DFT results

1. P63/mmc C(0001) on P63/m Sr3GaN3(0001): r2SCAN+rVV10 shortest distance across 3.41 Å, interface dipole 1.02 eV
2. Pm-3m LaCd(111)/R-3c Al2O3(0001) interface: r2SCAN+rVV10 shortest distance across 2.49 Å, interface dipole 0.222 eV
3. C2/m NbSb2(20-1) on I41/a CaMoO4(001): r2SCAN+rVV10 shortest distance across 2.34 Å, interface dipole 0.445 eV
4. Fd-3m C(110)/R3m InSe(0001) interface: r2SCAN+rVV10 shortest distance across 3.11 Å
5. Im-3m Na(111)/Pbcm CaNb2O4(010) interface: r2SCAN+rVV10 shortest distance across 2.20 Å, interface dipole 0.319 eV
6. P4/nmm LaCuOSe(102)/Fd-3m Ge(100) interface: r2SCAN+rVV10 shortest distance across 2.50 Å, interface dipole -0.927 eV
7. Pnma NiGe(001)/P63/mmc MoSe2(0001) interface: r2SCAN+rVV10 shortest distance across 2.61 Å, interface dipole 0.124 eV
8. P42/mnm MoO2(001)/Pmn21 AgCd2GaS4(100) interface: r2SCAN+rVV10 shortest distance across 2.19 Å, interface dipole 0.123 eV
9. I41/amd Sn(101)/P21/m PbTi3O7(001) interface: r2SCAN+rVV10 shortest distance across 2.19 Å, interface dipole -0.191 eV
10. P213 RhSi(110)/R3m RbIO3(11-20) interface: r2SCAN+rVV10 shortest distance across 1.74 Å, interface dipole 1.60 eV
11. Pmmn Cu3Ge(001) on Pnma BaCu2Se2(100): r2SCAN+rVV10 shortest distance across 2.47 Å, interface dipole -0.288 eV
12. Cmcm ZrSi2(010) on Pbam PbZrO3(001): r2SCAN+rVV10 shortest distance across 2.20 Å, interface dipole 1.36 eV
13. Fm-3m Cu(100)/I4mm BaSrTi2O6(110) [perovskite (100)] interface, fit 2: r2SCAN+rVV10 shortest distance across 2.02 Å, interface dipole 0.320 eV
14. Imm2 Cu2GeTe3(010) on Fm-3m KH(100): r2SCAN+rVV10 shortest distance across 1.76 Å, interface dipole 1.62 eV
15. I4/mcm W2B(101) on Fm-3m NaI(100): r2SCAN+rVV10 shortest distance across 2.77 Å, interface dipole 1.38 eV
16. Fm-3m LuN(100)/Fd-3m Si(111) interface, fit 2: r2SCAN+rVV10 shortest distance across 1.81 Å
17. Fm-3m Pt(111)/P63mc BeO(11-20) interface: r2SCAN+rVV10 shortest distance across 2.16 Å, interface dipole 1.19 eV
18. Pm-3m YbIn(111)/P6322 BaAl2O4(0001) interface: r2SCAN+rVV10 shortest distance across 2.44 Å, interface dipole 0.540 eV
19. Fm-3m Al(100)/Pm-3m CsCl(110) interface: r2SCAN+rVV10 shortest distance across 2.52 Å, interface dipole 1.85 eV
20. Fm-3m Ag(111)/P4/mbm KAlF4(001) interface: r2SCAN+rVV10 shortest distance across 3.29 Å, interface dipole 0.656 eV
21. Fm-3m Al(100)/P21/c La2SiO5(010) interface, fit 4: r2SCAN+rVV10 shortest distance across 1.79 Å, interface dipole 1.61 eV
22. Pm-3m FeCo(110) on P4mm BaTiO3(110): r2SCAN+rVV10 shortest distance across 2.06 Å, interface dipole 1.36 eV
23. Fm-3m TiN(100) on P63mc PbI2(0001) [4H polytype]: r2SCAN+rVV10 shortest distance across 3.31 Å, interface dipole -0.806 eV
24. Pm-3m HoTl(100) on P63/mmc SrCuAs(10-10): r2SCAN+rVV10 shortest distance across 2.75 Å, interface dipole -0.107 eV
25. Fm-3m Au(100)/Ia-3 Mg3P2(110) interface, fit 2: r2SCAN+rVV10 shortest distance across 2.38 Å, interface dipole 0.826 eV
26. Pnma NiSi(001)/P41212 MgAs4(100) interface: r2SCAN+rVV10 shortest distance across 2.34 Å, interface dipole 0.247 eV
27. Fm-3m Co(111)/P-4m2 HgCdTe2(100) [zincblende (110)] interface: r2SCAN+rVV10 shortest distance across 2.48 Å, interface dipole 0.758 eV
28. Fm-3m Cu(110)/P21/c La2SiO5(100) interface: r2SCAN+rVV10 shortest distance across 2.13 Å, interface dipole 2.45 eV
29. Pm-3m RbGeI3(100) on Fd-3m Si(100): r2SCAN+rVV10 shortest distance across 2.51 Å, interface dipole 0.982 eV
30. Fm-3m TaN(100)/R-3m RbLuS2(10-14) interface: r2SCAN+rVV10 shortest distance across 2.30 Å, interface dipole 0.939 eV
31. P63/mmc Zr(0001)/R-3m NaLuS2(10-14) interface: r2SCAN+rVV10 shortest distance across 2.67 Å, interface dipole 1.58 eV
32. P-6m2 WN(10-10)/R-3m NaInSe2(10-14) interface: r2SCAN+rVV10 shortest distance across 3.30 Å, interface dipole 0.503 eV